Calculated properties

compound & symmetry & system & measured & functional & remark & result \\
\hline
C$_{14}$H$_{10}$N$_4$S$_4$ & No. 2 & under 1 GPa & - & PBEsol+D3(BJ) & - & DOS within ~0.4 eV of E$_F$ 0.150 states/eV per atom \\
Sr2NiO2Cl2 & I4/mmm & no spin & - & TASK & - & DOS within ~0.4 eV of E$_F$ 0.471 states/eV per atom \\
AlBNAs & No. 156 & lattice parameters set to AlBNP values & - & HSE & - & DOS within ~0.4 eV of E$_F$ 0.141 states/eV per atom \\
Hf$_3$C$_2$Sb & No. 194 & +1.5% biaxial strain parallel to (0001) & - & r²SCAN+rVV10 & - & DOS within ~0.4 eV of E$_F$ 0.345 states/eV per atom \\
V$_2$MoSe$_6$ & No. 2 & - & - & LDA & - & DOS within ~0.4 eV of E$_F$ 0.513 states/eV per atom \\
Sc$_3$Ti$_5$C$_8$ & No. 166 & - & - & r²SCAN & - & DOS within ~0.4 eV of E$_F$ 0.360 states/eV per atom \\
NiVO$_4$ & No. 74 & -1.2% biaxial strain parallel to (001) & - & GGA-PBEsol & - & DOS within ~0.4 eV of E$_F$ 0.498 states/eV per atom; highest spin moment of any atom 0.000 μ_B \\
Ti$_3$Ru$_2$Ir & No. 139 & I4/mmm ordering, 56% unlike pairs & - & OFR2 & - & DOS within ~0.4 eV of E$_F$ 0.929 states/eV per atom \\
TiW$_3$S$_7$Te & No. 156 & - & - & r²SCAN & - & DOS within ~0.4 eV of E$_F$ 0.166 states/eV per atom \\
Ag$_2$BiGaSe$_4$ & No. 1 & P1 atomic arrangement & - & MS-PBEl & - & DOS within ~0.4 eV of E$_F$ 0.175 states/eV per atom \\
Pb$_4$GeSi$_7$ & No. 156 & under 4 GPa & - & GGA-PBEsol & - & DOS within ~0.4 eV of E$_F$ 0.429 states/eV per atom \\
MgCd$_2$Y$_3$Au$_2$Ag & No. 38 & Amm2 ordering, 33% unlike pairs & - & TM & - & DOS within ~0.4 eV of E$_F$ 0.680 states/eV per atom \\
TiPt$_9$Cu$_2$ & No. 139 & I4/mmm ordering, 56% unlike pairs & - & r²SCAN & - & DOS within ~0.4 eV of E$_F$ 0.832 states/eV per atom; E − E(P4/mmm ordering) -3.229 meV/atom \\
V$_2$TaIr$_9$ & No. 123 & - & - & r²SCAN & - & DOS within ~0.4 eV of E$_F$ 0.509 states/eV per atom; VRH shear modulus G 230.4 GPa; Young's modulus (Voigt–Reuss–Hill average) 566.4 GPa; elastic modulus C$_{11}$ 578.3 GPa; elastic modulus C$_{12}$ 235.2 GPa; elastic modulus C$_{13}$ 232.0 GPa \\
V$_8$FeCoZn$_2$ & No. 139 & - & - & r²SCAN & doubtful & DOS within ~0.4 eV of E$_F$ 0.927 states/eV per atom; spin polarization near the Fermi level 15.23 %; VRH shear modulus G 68.39 GPa; Young's modulus (Voigt–Reuss–Hill average) 179.1 GPa; elastic modulus C$_{11}$ 256.0 GPa; elastic modulus C$_{12}$ 105.9 GPa \\
SrCa$_2$Cr$_3$Ni$_3$P$_6$ & No. 22 & under 9 GPa & - & mTASK & - & DOS within ~0.4 eV of E$_F$ 0.456 states/eV per atom \\
WS$_2$ & No. 205 & - & WS2 (P63/mmc): Young's modulus 302.4 GPa (monolayer) & vdW-DF2 & - & DOS within ~0.4 eV of E$_F$ 1.170 states/eV per atom; VRH shear modulus G 60.02 GPa; Young's modulus (Voigt–Reuss–Hill average) 155.3 GPa; energy relative to the 2H phase 551.5 meV/atom; polycrystalline Poisson's ratio ν (Hill average) 0.294; longitudinal sound speed in the polycrystalline material 5.309 km/s \\
CoNi7Si2Ge2 & Pm & at 15 GPa & - & WC & - & DOS within ~0.4 eV of E$_F$ 0.437 states/eV per atom \\
Sc$_6$As$_4$TeS & No. 12 & uniaxially strained by +1% along [001] & - & GGA-PBEsol & - & DOS within ~0.4 eV of E$_F$ 0.346 states/eV per atom; total energy per atom referenced to zero strain 0.812 meV/atom; stress along the uniaxial loading direction (positive for tension) 1.297 GPa \\
RuPdPt$_6$Ge$_4$ & No. 6 & - & - & rev-vdW-DF2 & - & DOS within ~0.4 eV of E$_F$ 0.322 states/eV per atom \\
Ta3Nb2MoC6 & P3m1 & - & - & rSCAN & - & DOS within ~0.4 eV of E$_F$ 0.381 states/eV per atom \\
NbW$_2$Mo$_8$ & No. 12 & -1.6% biaxial strain parallel to (010) & - & r²SCAN & - & DOS within ~0.4 eV of E$_F$ 0.503 states/eV per atom; total energy per atom referenced to zero strain 14.46 meV/atom; mean in-plane stress (negative in compression) -9.290 GPa \\
Au$_{12}$Bi$_3$Sb & No. 42 & - & - & TM & - & DOS within ~0.4 eV of E$_F$ 0.374 states/eV per atom \\
Ni2SSe & I-4m2 & - & - & r²SCAN & - & DOS within ~0.4 eV of E$_F$ 0.631 states/eV per atom; E − E(P$\bar{4}$m2 ordering) 13.49 meV/atom \\